DFT results

When GST-124 (I-4m2) is calculated with r²SCAN (remark: doubtful: it includes the strain energy of another functional's geometry), the enthalpy of formation is 0.01 eV/atom. In experiments on GeSb2Te4 (layered tetradymite-like, R-3m), the formation enthalpy is -79.14 kJ/mol, or -0.1172 eV/atom (298 K, silver-saturated, extrapolated from 455-505 K, EMF of galvanic cells).
When Cd5Hg3S7Se (R3m) is calculated with LAK (remark: doubtful: it includes the strain energy of another functional's geometry), the enthalpy of formation is -0.61 eV/atom.
When ordered Mg0.5Zn0.5Se (P3m1) is calculated with MACE-MPA-0 (machine-learned potential), the cell volume per atom is 25.5 Å³ per atom.
When CoWP (Pnma) (+5.4% shear strain between [001] and [100]) is calculated with PBEsol, the E_strain is 15.31 meV/atom and the shear stress σs is 7.623 GPa.
We ran PBE on Co2Cu2Ag (R3m) and found that its ρ0λ averaged over transport directions is 7.478 10⁻¹⁶ Ω m², its ρλ figure of merit for basal-plane transport is 6.772 10⁻¹⁶ Ω m² and its ρ0 × λ (∥ c) is 9.445 10⁻¹⁶ Ω m².
We ran PW91 on ordered Cs0.5Li1.5S (P-3m1) (-1% biaxial strain in the (0001) plane) and found that its conduction-band effective mass is 0.44 mₑ.
We ran LDA on ordered SrHf0.5Ti0.5O3 (P4/mmm) (at 8 GPa) and found that its directional harmonic mean hole mass ⟨1/mh*⟩⁻¹ is 1.146 mₑ.
We ran PET-MAD-S 1.6 (machine-learned potential) on In3PSb2 (I-4m2) (+1% biaxial strain in the (001) plane) and found that its E_strain is 1.255 meV/atom and its average in-plane normal stress (+ tensile, − compressive) is 0.632 GPa.
We ran r²SCAN on VN (P-6m2) (on the lattice of TaN) and found that its Fermi-level density of states is 0.127 states/eV per atom.
We ran MACE-MPA-0 (machine-learned potential) on ordered Hf0.5Zr0.5TaO4 (Pmmm) and found that its Hill-averaged shear modulus GH is 70.16 GPa and its VRH-averaged elastic modulus E is 190.2 GPa.
When BiNa2SbO6 (R3) (+1% biaxial strain in the (0001) plane) is calculated with MACE-MPA-0 (machine-learned potential), the cell volume per atom is 14.4 Å³ per atom.
When NiPd2PtSi4 (Pm) is calculated with SevenNet-l3i5 (machine-learned potential), the lowest optical-branch frequency at the BZ center (negative for an imaginary mode) is 48.76 cm-1.